formula  space group  case  experiment  functional  result
BaAgBi  P63/mmc  (10-11) surface  -  r2SCAN  IP 2.71 eV
Y2Zr2N3  C2/m, No. 12  -  -  r2SCAN  area-weighted mean surface energy from the Wulff construction 1.33 J m-2; Wulff area ratio A_{hkl}/A_total for the dominant form 63.1 %; Wulff shape flatness 1.01; elongation of the crystal's equilibrium form 1.06; sphericity (Wulff construction) 0.82; ΔE_f (5 nm particle) -1.440 eV/atom
CdSc2S4  Fd-3m  (100) surface  -  r2SCAN  surface energy 0.69 J m-2
AgNb2Te4  Pm, No. 6  -  -  r²SCAN+rVV10  rigidity modulus 24 GPa; Young's modulus 64 GPa
(211)-oriented W5Si3-type V5Si3 surface  -  -  -  PBEsol  surface energy 2.78 J m-2
Hf2Os3Al  R-3m  (01-15) surface  -  r2SCAN  work function Φ 4.55 eV
Si3As4  P-43m  -  -  r²SCAN+rVV10  V/N 21.4 A^3/atom
Ta4NbGe3  I4/mcm, No. 140  -  -  r2SCAN  rigidity modulus 117 GPa; Young's modulus 297 GPa
Sr4ZrSn5O16  Cm, No. 8  -  -  r²SCANh  calculated VBM–CBM gap 3.60 eV
Sc5Ir4Ag  P4/mmm, No. 123  -  -  r2SCAN  net magnetization 0.00 μ_B/atom
MgV2O5  Cmcm, No. 63  -  -  r²SCAN+U+rVV10  calculated VBM–CBM gap 2.24 eV
CaTi2N3  P-3m1, No. 164  -  -  revTPSS  calculated VBM–CBM gap 0.00 eV
Be15MoO16  Cm, No. 8  -  -  r2SCAN  calculated VBM–CBM gap 1.60 eV
ζ-Nb2O5  -  -  density = 5.29 g/cm³ (B, X-ray); Nb2O5 (phase not stated): cohesive energy = 6.85 eV per atom (atomization enthalpy at 298 K, from measured heats, thermochemical cycle)  r2SCAN  mass per unit volume 5.22 g cm⁻³; energy relative to the most stable decomposition products -75 meV atom⁻¹; E_coh per atom 6.76 eV/atom
PdAl  P2_13, No. 198  -  -  derived from r²SCAN, and from the RPA on the lowest face (on RPBE's orbitals, with r²SCAN's relaxation)  shear modulus × atomic spacing / surface energy (RPA) 10.3
Ti2WPd  P4/mmm, No. 123  interstitial O  -  r2SCAN  binding energy E_b of one inserted O atom 3.06 eV; volume change on inserting one O atom 7.7 Å³; change in total magnetic moment of the cell on adding one O atom 0.00 μ_B